First-principles data

At the one-shot HSE06 on r²SCAN+rVV10 orbitals and geometries level, a free-standing (110) film of 8 cation layers cut from monoclinic (P21/c) ZrO2 (with 1 NH3 taken up on each face per 39 Å² cell) (remark: not checked against measurements; sensitive to the arrangement of H; the k-mesh can miss a band edge) shows an ionisation energy (mean of both faces) of 5.59 eV, an electron affinity (mean of both faces) of 0.50 eV and a calculated band gap (counting any surface states) of 5.09 eV.